DFT results

Crystal; Case; Theory; Remark; IR band intensity per simulation cell (electric field along the surface normal) [km/mol]
hydroxylated α-cristobalite SiO2(101) (single silanols, 4.9 OH/nm²); "band of the O-H stretch of weakly hydrogen-bonded OH bonded to Si (the 2nd highest in wavenumber of 3 such; one mode per cell) at the reacting site after the step Zr-O-H* + HfCl4 → Zr-O-HfCl3* + HCl (earlier: ZrCl4 binds at O-H and loses Cl as HCl, then H2O replaces the grafted group's Cl with OH, releasing HCl (three times)), 1.6 nm² cell"; DFT (PBEsol); "not checked against measurements; the product may have lower forms"; 220